At the r2SCAN level, monoclinic Ag₂Co₂O₆Te in C2/m shows a mean distance from Co to its 6 nearest neighbours of 2.098 Å.
According to r2SCAN, monoclinic Co₃In₃Ni₄ in P2/m has a mean distance from Co to its 6 nearest neighbours of 2.540 Å.
At the r2SCAN level, triclinic CoRh₃Sb₈ in P1 shows a mean distance from Co to its 6 nearest neighbours of 2.574 Å.